stack of pseudomorphic Ge on Si0.25Ge0.75(001), interface 1; HSE06 (remark: not checked against measurements); conduction band offset (CBM of Si0.25Ge0.75 less that of Ge) -0.05 eV
gas-phase dissociative electron attachment e⁻ + AsH2(NHMe) → AsH2⁻ + NHMe; B2GP-PLYP-D3(BJ)//ωB97X-D3(BJ) (remark: not checked against measurements); 0 K thermochemical limit for the reaction 1.37 eV
clean MgO(100), ligand transfer O* + SOCl2 → O-SOCl* + Cl*, which hands Cl to a top Mg atom (originally bonded to 5 O), 1.41 nm² cell; rev-vdW-DF2//r2SCAN+rVV10 (remark: not checked against measurements; a lower path may exist; its electronic state is in doubt; the ligand ends on another atom; the saddle may be that of another motion); forward activation barrier starting from the adsorbed reactant 0.93 eV; TS energy relative to separated reactants 0.09 eV; reverse barrier (from the adsorbed state) 1.64 eV; highest overall barrier between any state and a later state on the energy profile 0.93 eV
gas-phase reaction MoCl4 + NH3 → MoCl3(NH2) + HCl; ωB97M(2)//PBE0-D3(BJ) (remark: not checked against measurements); enthalpy change of the reaction at 298 K 44.9 kJ mol⁻¹
rhombohedral diantimony tritelluride (R-3m), Cr_Sb center; r2SCAN+rVV10; number of unpaired spins in charge state 0 3; μ_Cr in the PAW sphere at defect charge state q = 0 3.00 μB
gas-phase reaction BH2(OEt) → BH3 + MeCHO; transition-state theory on PBE0-D3(BJ) (remark: not checked against measurements; the saddle lies below the separated products); common logarithm of the unimolecular rate coefficient in the high-pressure limit (s⁻¹), 200 °C -8.6; common logarithm of the unimolecular rate coefficient in the high-pressure limit (s⁻¹), 300 °C -4.7; common logarithm of the unimolecular rate coefficient in the high-pressure limit (s⁻¹), 400 °C -2.0
Pca2₁ ZrO2 with Y on 12.5% and Mo on 6.25% of the cation sites, stress-free, one quasi-random Zr26Y4Mo2O64 cell, uniform polarization reversal with the polar and spacer layers swapping roles; r2SCAN+rVV10 (remark: this method missed its lab check; real films switch at far lower fields); intrinsic coercive field from max. dE/dP along the path, forward switching 7.0 MV/cm; intrinsic coercive field for backward switching, from the steepest slope of the energy path 7.4 MV/cm
W2N (I41/amd), randomly placed H atoms on N sites, 6.2 per 100 lattice sites, or 19% of the N sites, atoms at rest, averaged over directions; r2SCAN + Kubo-Greenwood on PBEsol geometries (remark: not checked against measurements); residual electrical resistivity 57.3 micro-ohm cm; residual electrical resistivity normalized by defect concentration 9.2 μΩ cm per % of sites
N on O's site in amorphous In-Zn oxide (In:Zn = 1:5), at an O site originally bonded to Zn at 1.98 Å, Zn at 2.01 Å, In at 2.16 Å, In at 2.23 Å; HSE06 (remark: a learned potential made the glass; not checked against measurements, and a related check on crystals missed; the RPA puts such levels lower in energy; one site in one model); transition level ε(+/-) measured down from the CBM 0.71 eV
wurtzite ZnO with Mg on 16.7% of the cation sites, (0001) film at +1% biaxial strain, one quasi-random Zn40Mg8O48 cell, single domain; r2SCAN+rVV10; frozen-ion piezoelectric stress coefficient e33 -0.56 C/m2; e33, ionic part 2.10 C/m2; unrelaxed-ion elastic constant C33 288 GPa
H/O/TiN(111) with a full O layer on the next-layer N sites and an H:O ratio of 1:3, H sitting on O, reaction Ru(tmm)(CO)3 → Ru(tmm)(CO)2* + CO (Ru(tmm)(CO)3 = tricarbonyl(trimethylenemethane)ruthenium), 0.93 nm² cell; optB88-vdW//r2SCAN+rVV10 (remark: not checked against measurements); reaction energy from the separated reactants to the adsorbed products 0.13 eV; reaction energy between isolated reactants and isolated products 0.41 eV; gaseous product desorption energy 0.28 eV
gaseous WHBr3; PBE0-D3(BJ); EBS − ET (broken-symmetry singlet vs triplet) 34.1 kJ mol⁻¹
Ge–O bond cleavage in Ge(OH)F2-OGe(OH)3 (a cluster model of GeO2) by H3PO4 in aqueous solution, 3 further explicit waters, etchant at 1 mol/L, associative path; r2SCAN-D4/SMD//B3LYP-D4 (remark: this method missed its lab check; the change with temperature is unreliable); log10 of the reaction rate per bond in 1/s from the Eyring equation at 80 °C with 1 M etchant 7.8; log10 of the reaction rate per bond in 1/s from the Eyring equation at 160 °C with 1 M etchant 8.6
Ruddlesden–Popper (RP) compound Ba2ZrO4, (001) film at -2% biaxial strain, space group I4/mmm; PBEsol (remark: not checked against measurements; its symmetry isn't settled); strain energy relative to the unstrained cell 71.3 meV per formula unit; mean in-plane stress (positive for tension) -5.2 GPa
Co(CO)4 adsorbed on Co/Si-terminated CoSi(100) precovered with 20.5 Co per nm², 1.17 nm² cell; rev-vdW-DF2 (remark: an adsorbed state may be short-lived; it may split as it lands); net adsorbate charge (Bader partitioning of the electron density) -1.54 e; adsorbate-induced work function change 0.62 eV; highest harmonic vibrational frequency of the adsorbate 2038 1/cm
SiF3I* → SiF3* + I* step on the Si-terminated RhSi(011) slab (MnP prototype, axes b < a < c); rev-vdW-DF2 (remark: this method missed its lab check); activation energy from the adsorbed reactant 0.44 eV; apparent activation energy relative to the gas-phase reactant -0.01 eV
monoclinic As2Se3 (P21/c), Ge on Se's site, on the 4e site with 2 As neighbours at a mean 2.43 Å; DD-RSH-CAM (remark: a charge may not be stable); acceptor ionization energy (0/-) 1.34 eV; transition level ε(0/-) measured down from the CBM 0.85 eV; transition level ε(-/2-) measured from the VBM 1.56 eV; transition level ε(-/2-) measured down from the CBM 0.62 eV
a 2-atom Bi cluster on graphene, lowest form found, unreacted with the surface; rev-vdW-DF2 (remark: the same calculation in r2SCAN+rVV10 missed its lab check); island binding energy per atom with respect to well-separated adatoms (> 0 if bound) 1.46 eV; energy cost of splitting off one atom as an isolated adatom 2.92 eV; average energy per atom needed to remove all atoms of the cluster from the surface to vacuum as free atoms 1.64 eV
HfF4(100) facet, reaction Hf* + 4 F* + 3 CH3SH(g) → Hf vacancy + HfF(SCH3)3(g) + 3 HF(g) at a top Hf atom (originally bonded to 6 F), 1.52 nm² cell; HSE06-D3(BJ)//r2SCAN+rVV10 (remark: r2SCAN+rVV10 missed its lab check on which materials etch); net reaction energy per atom removed 5.69 eV
interstitial oxygen in amorphous indium gallium zinc oxide (In:Ga:Zn = 2:3:1), mean over sites, Fermi level at the conduction band minimum, against ½O2; HISS (remark: a learned potential made the glass; not checked against measurements, and a related check on crystals missed); formation energy at charge 0 0.98 eV; formation energy at charge -2 -2.06 eV
atomic H adsorbed on Ru(0001) precovered with 5.9 CO per nm², 1.02 nm² cell; rev-vdW-DF2; net adsorbate charge (Bader partitioning of the electron density) -0.24 e; adsorbate-induced work function change 0.08 eV; highest harmonic vibrational frequency of the adsorbate 1141 1/cm
a-InGaZnO4 model prepared by cooling at 270 K/ps, Ga atom (bonded to 4 O; 3.13 Å from the defect) at interstitial H (charge -1; as H on metal; nearest metals In at 1.9 Å, In at 1.9 Å, Zn at 2.9 Å, Ga at 3.1 Å and Zn at 3.7 Å); r2SCAN (remark: not checked against measurements; a learned potential made the glass; usually not the lowest form at this charge; without the cell's charged background, about 0.2 eV higher per unit of positive charge; with the core hole its sign may differ); Ga 1s BE shift (initial state only) vs. mean Ga BE of the defect-free film 0.09 eV; initial-state Ga 1s core-level binding energy shift relative to the same atom in the defect-free structure -0.29 eV
Si-terminated hexagonal MoSi2(10-11) with adsorbed H2O; rev-vdW-DF2 (remark: this method missed its lab check); adsorption energy (negative values indicate binding) -0.41 eV
TiO2 (anatase, 8 f.u.) with Ti partially replaced by 1 Be and 1 W, lowest arrangement found, stress-free, space group P1, the ideal anatase cell's axes a ≤ b, single domain at 0 K and fixed strain; LDA (remark: the same calculation in r2SCAN+rVV10 missed its lab check; the cell is polar, so this may be a frozen ferroelectric's response); min. principal dielectric constant (static) 22.9; intermediate principal static dielectric constant 39.6; highest principal value of the static permittivity tensor 40.4